1. AmCo2 (I41/amd, no. 141): r2SCAN ΔEf 0.15 eV per atom
2. Li2CuFeRh4O9 (P-6m2): r²SCAN+U theoretical direct gap Eg^dir 0.62 eV
3. FNW (Pnma, no. 62): r2SCAN (remark: the magnetic order is undecided) largest atom-resolved magnetic moment 0.18 Bohr magnetons, net magnetization 0.15 T, absolute spin polarisation at the Fermi level 29 %, FM stabilisation energy against the most favourable competing order 1 meV per magnetic atom
4. LaCrCo8Si4 (I4/mcm), double counting: fixed, bands: pbesol, kelvin: 600: PBEsol+DMFT at 600 K with a fixed double counting share of the density of states projected onto magnetic ions at the poorer gap edge in dynamical mean-field theory (0 if there is no gap or a wide band sets it) 0.00 %
5. CaPtGa2O5 (C2/m): r2SCAN net spin moment 0.00 μ_B/atom
6. Cs4SnTe4 (P-43m, no. 215), (110)-oriented surface: r²SCAN+rVV10 specific surface energy 0.16 J/m2
7. GeMn3Zr2 (P63/mmc, no. 194), double counting: fixed, kelvin: 600: r²SCAN+DMFT at 600 K with a fixed double counting, paramagnetic DMFT-calculated electronic gap of the paramagnet 0.0 eV, largest long-lived local moment along one axis in paramagnetic DMFT 1.60 Bohr magnetons, maximum instantaneous local moment along a single axis (DMFT) 2.57 Bohr magnetons
8. Y2Mn2O7 (Fd-3m): r2SCAN bulk modulus 211 GPa
9. Ni9Pt (P4/mmm): r2SCAN ΔEf 0.01 eV per atom; vs experimental value: Pt0.1Ni0.9 (alloy, Fm-3m): formation enthalpy = -2.72 kJ/mol (298 K, solid solution, from solid Pt and Ni)
10. Mn3Te4 (C2/m): r2SCAN density 6.09 g/cm^3, E_hull (compound itself excluded from the hull) 46 meV atom⁻¹, cohesive energy 3.16 eV per atom, density of states at the Fermi level 0.40 per eV per atom
11. AgAl3O5 (P-1): r2SCAN density 4.99 g/cm^3, E_hull (compound itself excluded from the hull) 41 meV atom⁻¹, cohesive energy 5.86 eV per atom
12. NbPO5 (P42/m): r2SCAN net spin moment 0.00 μ_B/atom